Computed values

crystal	space group	case	theory	average volume per atom [Å³ per atom]
IrNi5	C2/m	-0.8% uniaxial strain along [001]	PET-OMat-S (machine-learned potential)	11.5